DFT results

Cleavage along the (101) plane of platinum silicide (PtSi) (Pnma, No. 62) (MnP-type structure, axes b < a < c, cut between atomic planes 0.78 Å apart, with Si outermost on both sides) was studied in r²SCAN+rVV10 on r²SCAN geometries (remark: not checked against measurements; in r2SCAN the structure is unstable, or nearly so, even before it's strained), where its relaxed cleavage energy (sum over both faces, 1×1 cell) equals 3.33 J/m², its unrelaxed work of separation (both surfaces combined) equals 3.83 J/m² and its ideal cleavage strength (rigid separation, estimated at the opening where the r2SCAN stress peaks) equals 29.1 GPa.
Within PBEsol on rescaled r²SCAN geometries, cleavage along the (111) plane of boron nitride (BN) (F$\bar{4}$3m, No. 216) (cut between atomic planes 1.56 Å apart, with B outermost on one side and N on the other) (remark: not checked against measurements; may depend on the slab's thickness; the slab has begun to turn into another phase) is found to have a relaxed cleavage energy (sum over both faces, 1×1 cell) of 12.28 J/m².
Within r²SCAN, cleavage along the (210) plane of lithium fluoride (LiF) (Fm$\bar{3}$m, No. 225) (cut between atomic planes 0.89 Å apart, with Li and F outermost on both sides) (remark: not checked against measurements) is found to have a relaxed cleavage energy (sum over both faces, 1×1 cell) of 1.432 J/m², an unrelaxed work of separation (both surfaces combined) of 1.691 J/m², a critical cleavage stress σ$_c$ for rigid separation of 12.5 GPa, an opening displacement at peak traction of 0.45 angstrom and an unrelaxed cleavage energy per broken bond of 0.31 eV.
Within r²SCAN, cleavage along the (101) plane of titania (TiO$_2$) (P4$_2$/mnm, No. 136) (rutile-type structure, cut between atomic planes 0.97 Å apart, with O outermost on both sides, reconstructed in a cell of 5.46 × 9.19 Å) (remark: not checked against measurements; may depend on the slab's thickness) is found to have a relaxed W$_{sep}$ (two-surface total, lowest-energy r2SCAN geometry found) of 1.612 J/m².
Cleavage along the (211) plane of titanium monocarbide (TiC) (Fm$\bar{3}$m, No. 225) (a cut that shares one atomic plane's atoms between the two sides, with C outermost on one side and Ti on the other) was studied in r²SCAN (remark: not checked against measurements; may depend on the slab's thickness; r2SCAN probably overstates the clean faces' magnetism; the clean faces are a reconstruction, which may need heat to form), where its relaxed cleavage energy (sum over both faces, 1×1 cell) equals 6.46 J/m².
(111) cleavage with Nb replacing Ir atoms at the fracture plane in iridium (Ir) (Fm$\bar{3}$m, No. 225) (3.91 Nb per nm² or 1 per 4 primitive cells of the plane, neutral cell, cut between atomic planes 2.22 Å apart) was studied in r²SCAN+rVV10 on r²SCAN geometries (remark: not checked against measurements), where its relaxed W$_{sep}$ (total for the two surfaces) equals 6.01 J/m².
Within PBEsol on rescaled r²SCAN geometries, cleavage along the (001) plane of palladium monosilicide (PdSi) (Pnma, No. 62) (MnP-type structure, axes b < a < c, cut between atomic planes 0.89 Å apart, with Si outermost on both sides) (remark: not checked against measurements) is found to have a relaxed cleavage energy (sum over both faces, 1×1 cell) of 3.64 J/m², an unrelaxed work of separation (both surfaces combined) of 3.83 J/m² and an ideal cleavage strength (rigid separation, estimated at the opening where the r2SCAN stress peaks) of 25.4 GPa.
Within r²SCAN+rVV10 on r²SCAN geometries, cleavage through a sheet of Re on Rh sites in the (111) plane of Rh (Fm-3m) (4.0 Re per nm² or 1 per 4 primitive cells of the plane, neutral cell, cut between atomic planes 2.19 Å apart) (remark: not checked against measurements; r2SCAN probably overstates the clean faces' magnetism) is found to have a relaxed W$_{sep}$ (total for the two surfaces) of 5.65 J/m².